Relaxed structures from a DFT study of perovskite CaTiO3 with 1 Zn for Ca in 8 formula units; stress-free

They can include metastable forms, forms that only their symmetry keeps from distorting, and reference structures, such as a clean host or a free molecule. Many lattices were held, and may come from another functional. Learned potentials proposed many of the starting structures, and made any amorphous part.

A crystal, started in the perovskite structure (Ca7Ti8ZnO24), relaxed in PBEsol with the lattice free:
{"group": "Pm", "cell": {"a": 7.563, "b": 7.58, "c": 7.682, "beta": 91.42}, "sites": [["Ca", "1a", 0.0274, 0, 0.0001], ["Ca", "1a", 0.5157, 0, 0.9872], ["Ca", "1a", 0.5177, 0, 0.4847], ["Ca", "1b", 0.4655, 0.5, 0.5161], ["Ca", "1b", 0.4775, 0.5, 0.042], ["Ca", "1b", 0.9767, 0.5, 0.0323], ["Ca", "1b", 0.9801, 0.5, 0.5395], ["O", "1a", 0.1771, 0, 0.712], ["O", "1a", 0.2777, 0, 0.2903], ["O", "1a", 0.7099, 0, 0.2189], ["O", "1a", 0.7849, 0, 0.8048], ["O", "1b", 0.2302, 0.5, 0.2052], ["O", "1b", 0.3016, 0.5, 0.7833], ["O", "1b", 0.7129, 0.5, 0.6967], ["O", "1b", 0.7944, 0.5, 0.2902], ["O", "2c", 0.2128, 0.2993, 0.5012], ["O", "2c", 0.2906, 0.2068, 0.9967], ["O", "2c", 0.4982, 0.2027, 0.7103], ["O", "2c", 0.5048, 0.2833, 0.2978], ["O", "2c", 0.7041, 0.2939, 0.0016], ["O", "2c", 0.8048, 0.1981, 0.5048], ["O", "2c", 0.9977, 0.2994, 0.7939], ["O", "2c", 0.9997, 0.2259, 0.1975], ["Ti", "2c", 0.2386, 0.2485, 0.269], ["Ti", "2c", 0.2464, 0.2518, 0.7632], ["Ti", "2c", 0.7405, 0.2564, 0.7687], ["Ti", "2c", 0.7527, 0.2468, 0.2667], ["Zn", "1a", 0.9615, 0, 0.5742]]}

A crystal, started in the perovskite structure (Ca7Ti8ZnO24), relaxed in r2SCAN+rVV10 with the lattice free:
{"group": "Pm", "cell": {"a": 7.573, "b": 7.592, "c": 7.679, "beta": 91.27}, "sites": [["Ca", "1a", 0.0256, 0, 0.0006], ["Ca", "1a", 0.5152, 0, 0.9882], ["Ca", "1a", 0.5161, 0, 0.4854], ["Ca", "1b", 0.4668, 0.5, 0.5158], ["Ca", "1b", 0.4783, 0.5, 0.0412], ["Ca", "1b", 0.9771, 0.5, 0.0311], ["Ca", "1b", 0.9805, 0.5, 0.5381], ["O", "1a", 0.1787, 0, 0.7117], ["O", "1a", 0.2754, 0, 0.2907], ["O", "1a", 0.7113, 0, 0.2188], ["O", "1a", 0.7849, 0, 0.8035], ["O", "1b", 0.2303, 0.5, 0.2066], ["O", "1b", 0.3008, 0.5, 0.7835], ["O", "1b", 0.7136, 0.5, 0.6978], ["O", "1b", 0.7921, 0.5, 0.2907], ["O", "2c", 0.2125, 0.2983, 0.5015], ["O", "2c", 0.29, 0.2073, 0.9972], ["O", "2c", 0.4984, 0.2037, 0.7107], ["O", "2c", 0.5044, 0.2816, 0.2979], ["O", "2c", 0.7045, 0.2931, 0.0015], ["O", "2c", 0.8052, 0.1981, 0.5049], ["O", "2c", 0.9979, 0.2983, 0.7942], ["O", "2c", 0.9994, 0.2266, 0.1988], ["Ti", "2c", 0.2388, 0.2484, 0.2687], ["Ti", "2c", 0.2461, 0.2518, 0.7631], ["Ti", "2c", 0.7407, 0.2557, 0.768], ["Ti", "2c", 0.7528, 0.2466, 0.2666], ["Zn", "1a", 0.9642, 0, 0.5707]]}

A crystal, started in the perovskite structure (Ca7Ti8ZnO24), relaxed in LDA with the lattice free:
{"group": "Pm", "cell": {"a": 7.494, "b": 7.512, "c": 7.582, "beta": 91.43}, "sites": [["Ca", "1a", 0.0298, 0, 0.9986], ["Ca", "1a", 0.5171, 0, 0.9834], ["Ca", "1a", 0.5198, 0, 0.4828], ["Ca", "1b", 0.4646, 0.5, 0.5165], ["Ca", "1b", 0.4774, 0.5, 0.0432], ["Ca", "1b", 0.9753, 0.5, 0.0324], ["Ca", "1b", 0.9798, 0.5, 0.5393], ["O", "1a", 0.1762, 0, 0.712], ["O", "1a", 0.2759, 0, 0.2942], ["O", "1a", 0.7068, 0, 0.2193], ["O", "1a", 0.7854, 0, 0.8061], ["O", "1b", 0.2285, 0.5, 0.2047], ["O", "1b", 0.3033, 0.5, 0.7853], ["O", "1b", 0.7125, 0.5, 0.6956], ["O", "1b", 0.7941, 0.5, 0.2909], ["O", "2c", 0.2119, 0.3011, 0.5028], ["O", "2c", 0.2915, 0.2055, 0.9989], ["O", "2c", 0.498, 0.2013, 0.7099], ["O", "2c", 0.5035, 0.2842, 0.2992], ["O", "2c", 0.7031, 0.2945, 0.0026], ["O", "2c", 0.8057, 0.1975, 0.5058], ["O", "2c", 0.9977, 0.3001, 0.7954], ["O", "2c", 0.9987, 0.2252, 0.1965], ["Ti", "2c", 0.2395, 0.2483, 0.2677], ["Ti", "2c", 0.2474, 0.2519, 0.762], ["Ti", "2c", 0.742, 0.256, 0.767], ["Ti", "2c", 0.7527, 0.247, 0.2644], ["Zn", "1a", 0.9627, 0, 0.5718]]}
